First-principles data

At the DFT-r2SCAN level, N₃Sr₂Ta [Cmc2₁] shows a centre wavenumber of the strongest Raman band of 403 cm⁻¹, a % of total integrated Raman intensity in the dominant peak of 30, a Raman efficiency dS/dΩ of the most intense line of 230 ×10⁻⁹ per cm per sr, a spectrally integrated Raman efficiency (all bands) of 790 ×10⁻⁹ per cm per sr and an average high-frequency dielectric constant ε_∞ of 4.88.

At the r2SCAN+rVV10 and r2SCAN level, BeHgTe₂ [Cm] shows a centre wavenumber of the strongest Raman band of 64 cm⁻¹, a % of total integrated Raman intensity in the dominant peak of 22, a Raman efficiency dS/dΩ of the most intense line of 3200 ×10⁻⁹ per cm per sr, a spectrally integrated Raman efficiency (all bands) of 14000 ×10⁻⁹ per cm per sr and an average high-frequency dielectric constant ε_∞ of 9.54.

At the DFT-r2SCAN level, AlCu₂GaS₄ [I4̄] shows a centre wavenumber of the strongest Raman band of 314 cm⁻¹, a % of total integrated Raman intensity in the dominant peak of 52, a Raman efficiency dS/dΩ of the most intense line of 2600 ×10⁻⁹ per cm per sr, a spectrally integrated Raman efficiency (all bands) of 5000 ×10⁻⁹ per cm per sr and an average high-frequency dielectric constant ε_∞ of 6.65.

According to DFT-r2SCAN, Na3MoO3N [Pmn21] has a centre wavenumber of the strongest Raman band of 978 cm⁻¹, a % of total integrated Raman intensity in the dominant peak of 45, a Raman efficiency dS/dΩ of the most intense line of 100 ×10⁻⁹ per cm per sr, a spectrally integrated Raman efficiency (all bands) of 230 ×10⁻⁹ per cm per sr and an average high-frequency dielectric constant ε_∞ of 2.73.

According to r2SCAN+rVV10 and r2SCAN, InGaTe3 [Cc] has a centre wavenumber of the strongest Raman band of 107 cm⁻¹, a % of total integrated Raman intensity in the dominant peak of 55, a Raman efficiency dS/dΩ of the most intense line of 27000 ×10⁻⁹ per cm per sr, a spectrally integrated Raman efficiency (all bands) of 49000 ×10⁻⁹ per cm per sr and an average high-frequency dielectric constant ε_∞ of 9.61.

At the r2SCAN+rVV10 and r2SCAN level, Bi3InS6 [R3m] shows a centre wavenumber of the strongest Raman band of 277 cm⁻¹, a % of total integrated Raman intensity in the dominant peak of 46, a Raman efficiency dS/dΩ of the most intense line of 12000 ×10⁻⁹ per cm per sr, a spectrally integrated Raman efficiency (all bands) of 27000 ×10⁻⁹ per cm per sr and an average high-frequency dielectric constant ε_∞ of 10.45.

According to r2SCAN+rVV10 and r2SCAN, BiMgSbSr₂ [Cmc2₁] has a centre wavenumber of the strongest Raman band of 71 cm⁻¹, a % of total integrated Raman intensity in the dominant peak of 22, a Raman efficiency dS/dΩ of the most intense line of 1200 ×10⁻⁹ per cm per sr, a spectrally integrated Raman efficiency (all bands) of 5400 ×10⁻⁹ per cm per sr and an average high-frequency dielectric constant ε_∞ of 9.20.

According to DFT-r2SCAN, O₆SnSr₂Ti [C2/m] has a centre wavenumber of the strongest Raman band of 515 cm⁻¹, a % of total integrated Raman intensity in the dominant peak of 20, a Raman efficiency dS/dΩ of the most intense line of 79 ×10⁻⁹ per cm per sr, a spectrally integrated Raman efficiency (all bands) of 390 ×10⁻⁹ per cm per sr and an average high-frequency dielectric constant ε_∞ of 4.54.

According to DFT-r2SCAN, Ba₂O₅Te₂ [Pm] has a centre wavenumber of the strongest Raman band of 631 cm⁻¹, a % of total integrated Raman intensity in the dominant peak of 25, a Raman efficiency dS/dΩ of the most intense line of 380 ×10⁻⁹ per cm per sr, a spectrally integrated Raman efficiency (all bands) of 1500 ×10⁻⁹ per cm per sr and an average high-frequency dielectric constant ε_∞ of 3.92.

At the r2SCAN+rVV10 and r2SCAN level, Au₂BaS₃SeSn [P1] shows a centre wavenumber of the strongest Raman band of 53 cm⁻¹, a % of total integrated Raman intensity in the dominant peak of 20, a Raman efficiency dS/dΩ of the most intense line of 3400 ×10⁻⁹ per cm per sr, a spectrally integrated Raman efficiency (all bands) of 17000 ×10⁻⁹ per cm per sr and an average high-frequency dielectric constant ε_∞ of 6.58.

At the r2SCAN+rVV10 and r2SCAN level, Cs₄Se₉Sn₃Sr [R3] shows a centre wavenumber of the strongest Raman band of 180 cm⁻¹, a % of total integrated Raman intensity in the dominant peak of 31, a Raman efficiency dS/dΩ of the most intense line of 2300 ×10⁻⁹ per cm per sr, a spectrally integrated Raman efficiency (all bands) of 7500 ×10⁻⁹ per cm per sr and an average high-frequency dielectric constant ε_∞ of 4.91.

At the DFT-r2SCAN level, AlInS₄Zn [I4̄] shows a centre wavenumber of the strongest Raman band of 212 cm⁻¹, a % of total integrated Raman intensity in the dominant peak of 44, a Raman efficiency dS/dΩ of the most intense line of 880 ×10⁻⁹ per cm per sr, a spectrally integrated Raman efficiency (all bands) of 2000 ×10⁻⁹ per cm per sr and an average high-frequency dielectric constant ε_∞ of 5.12.

At the DFT-r2SCAN level, grossular garnet Al₂Ca₃O₁₂Si₃ shows a centre wavenumber of the strongest Raman band of 878 cm⁻¹, a % of total integrated Raman intensity in the dominant peak of 42, a Raman efficiency dS/dΩ of the most intense line of 23 ×10⁻⁹ per cm per sr, a spectrally integrated Raman efficiency (all bands) of 54 ×10⁻⁹ per cm per sr and an average high-frequency dielectric constant ε_∞ of 3.05.

According to DFT-r2SCAN, Hf₇O₁₆Zr [I4̄m2] has a centre wavenumber of the strongest Raman band of 312 cm⁻¹, a % of total integrated Raman intensity in the dominant peak of 54, a Raman efficiency dS/dΩ of the most intense line of 240 ×10⁻⁹ per cm per sr, a spectrally integrated Raman efficiency (all bands) of 440 ×10⁻⁹ per cm per sr and an average high-frequency dielectric constant ε_∞ of 4.77.

According to DFT-r2SCAN, Mg₂S₂SeZn [Cmc2₁] has a centre wavenumber of the strongest Raman band of 280 cm⁻¹, a % of total integrated Raman intensity in the dominant peak of 19, a Raman efficiency dS/dΩ of the most intense line of 16 ×10⁻⁹ per cm per sr, a spectrally integrated Raman efficiency (all bands) of 86 ×10⁻⁹ per cm per sr and an average high-frequency dielectric constant ε_∞ of 4.44.

At the DFT-r2SCAN level, Al₃B₄DyO₁₂ [R32] shows a centre wavenumber of the strongest Raman band of 1023 cm⁻¹, a % of total integrated Raman intensity in the dominant peak of 28, a Raman efficiency dS/dΩ of the most intense line of 11 ×10⁻⁹ per cm per sr, a spectrally integrated Raman efficiency (all bands) of 40 ×10⁻⁹ per cm per sr and an average high-frequency dielectric constant ε_∞ of 3.08.